Simulation summary

(2×1)-reconstructed Si0.5Ge0.5(100) surface with each dimer atom terminated by one hydrogen atom, etch step (*Ge)2(*SiH)Ge• + CH3Cl(g) → (*Ge)2(*SiH)GeCl + CH3(g) (the dangling bond taking Cl from CH3Cl), 1.22 nm² cell by r2SCAN+rVV10 (remark: this method missed its lab check on barriers; one random arrangement of the alloy; semilocal DFT tends to lower or remove radicals' barriers) => barrier height ΔE‡ above the adsorbed pre-reaction complex 0.46 eV, saddle-point energy relative to the separated-reactant asymptote 0.21 eV, Ea,rev (from adsorbed products) 0.41 eV, overall energy barrier (largest increase from any state to a subsequent one, including desorption) 0.46 eV
α-cristobalite SiO2(101) with a single-silanol surface concentration of 4.9 × 10¹⁴ cm⁻², reaction O-H* + SiMe(OMe)3 + MeNH2 → O-SiMe(OMe)2* + MeOH + MeNH2 (first ligand exchange), 1.63 nm² cell by HSE06-D3(BJ)//r2SCAN+rVV10 with a ωB97M-V cluster correction (remark: not checked against measurements) => pre-reaction co-adsorption energy of both molecules, negative if bound -1.91 eV, reaction energy from separated reactants to separated products -0.65 eV, relative energy of the adsorbed product state before desorption (separated reactants = 0) -1.75 eV, product desorption energy, both gaseous products 1.09 eV
4H-SiC(11-20), clean before adsorbing 14.9 H nm⁻², removal of one surface atom as CH4(g), 1.07 nm² cell by r2SCAN+rVV10 (remark: not checked against measurements; an upper bound) => E_rem, lowest value among the sites found, any ligands sourced from the surface 5.06 eV
SiH3 adsorbed on silicon-terminated PtSi(011) (lattice axes b < a < c) with a precoverage of 17.7 Pt per nm², 1.58 nm² cell by rev-vdW-DF2 (remark: a bond is so stretched that an adsorbate may be little more than its pieces) => net Bader charge of the adsorbate 0.89 e, ΔΦ_ads -0.17 eV, ω_max of the adsorbate (harmonic) 2110 cm-1
fluorinated m-ZrO2(-111), F areal density 18.0 × 10¹⁴ cm⁻², ligand transfer F* + SiCl4 → Cl* + SiFCl3, which hands Cl to a top Zr atom (originally bonded to 5 F and 3 O; already with 2 Cl in place of as many F), 1.33 nm² cell by r2SCAN+rVV10 (remark: not checked against measurements; the starting surface has a lower form; the surface is metastable, as it has a lower form) => adsorption energy before reaction (negative if bound) -0.48 eV, reaction energy from the separated reactants to the separated products 0.26 eV, reaction energy with products still adsorbed, relative to the separated reactants -0.11 eV, energy of the desorbed gaseous product relative to its adsorbed state 0.37 eV
amorphous indium gallium oxide with an atomic In:Ga ratio of 1:5, O atom (bonded to 2 In and 1 Ga; 2.87 Å from the defect) at an O vacancy holding one H (charge +1; as H on metal; the missing O was bonded to 1 In and 2 Ga; nearest metals Ga at 1.6 Å, Ga at 2.0 Å, In at 2.5 Å, Ga at 3.3 Å and Ga at 3.6 Å) by HSE06 on r2SCAN geometries (remark: such values missed their lab check; a learned potential made the glass) => C_Q(¹⁷O) 4.92 MHz
wurtzite AlN [P63mc], Mg on Al's site next to interstitial H, charge -1, spin 1/2, about Cs symmetry, nucleus: Al with 4 N at 1.84 to 1.91 Å, 3.9 Å from the atom with the most spin, mean of 2 alike by DD-PBE0 on HSE06 geometries (remark: this charge is never the stable one) => ²⁷Al CQ -3.81 MHz, Voronoi spin population of the atom 0.016 electrons
pristine (010) facet of Pnma NiSi (smallest lattice constant b), N atom (bonded to 2 C and Zr, and to Si of the surface; one of 2 alike) of intact adsorbed ZrCp(NMe2)3, coverage 0.44 per nm² by RPBE ΔSCF on r2SCAN+rVV10 geometries (remark: its lab check passed, but had no case like this; the thin slab distorts; the surface is metastable, as it has a lower form; partly dissociated, with a bond stretched by over 18%) => N 1s core-level binding energy relative to EF (calibrated against one experimental peak) 398.92 eV